Simulation summary

According to r²SCAN+rVV10, the band of the antisymmetric Ru-C stretch of C bonded to O and Ru (mixed with the torsion of OH bonded to Si; one mode per cell) at the reacting site after the step Ru(chd)(CO)3 → Ru(chd)(CO)2* + CO (chd = 1,3-cyclohexadiene) on α-cristobalite SiO2(101) with 4.9 single silanols per nm² (1.6 nm² cell) (remark: not checked against measurements; the product may have lower forms) has an infrared intensity per cell for polarization perpendicular to the surface of 2.2 km/mol.